First-principles data

With rev-vdW-DF2, we obtain for SnBiSbSe4 in R3m a lattice parameter a of 4.140 angstrom and a cell length c of 39.59 angstrom.